Calculated properties

Ag in Fm-3m, No. 225, vacancy-mediated migration of Rh, substituting for Ag, as a complex with a vacant Ag site
functional: r²SCAN
net Bader charge of the Rh atom in the transition state: -0.18 e
Rh magnetic moment at the saddle point: 0 μB
transition-state relaxation volume: -6.9 Å3
shortest Rh–Ag separation in the transition-state geometry: 2.66 Å

TiTaN2 in I41/amd, Rh migration by the vacancy mechanism, an ordered alloy, on N's site, paired with a vacancy of N
functional: r²SCAN
net atomic charge of Rh from Bader analysis, lowest-energy state: -1.55 e
magnetic moment of Rh in the lowest-energy state: 0 μB
ground-state relaxation volume: 12.0 Å3
minimum Rh-Ti distance in the ground state: 2.22 Å
minimum Rh-Ta distance in the ground state: 2.43 Å
minimum Rh-N distance in the ground state: 2.88 Å

added Rh atom in a-TiSi2O6, net charge +1, mean of the cells
functional: r²SCAN
remark: a learned potential made the glass
Bader charge of Rh in the initial-state minimum before the hop: 0.75 e
net spin moment at the start of migration: 1 μB
shortest interatomic distance to Rh in the initial state of migration: 2.12 Å
strain energy of the amorphous host at the initial state of the hop: 1.06 eV

N1 Ta1 in P-62m, No. 189, Rh_i migration
functional: r²SCAN
net Bader charge of the Rh atom in the transition state: -0.46 e
Rh magnetic moment at the saddle point: 0.03 μB
transition-state relaxation volume: 19.7 Å3
shortest Rh–N separation in the transition-state geometry: 1.94 Å
shortest Rh–Ta separation in the transition-state geometry: 2.16 Å

added Rh atom in a-SrTiO3, net charge 0, mean of the cells
functional: r²SCAN
remark: a learned potential made the glass
Bader charge of Rh in the initial-state minimum before the hop: 0.07 e
net spin moment at the start of migration: 1 μB
shortest interatomic distance to Rh in the initial state of migration: 2.03 Å
strain energy of the amorphous host at the initial state of the hop: 1.24 eV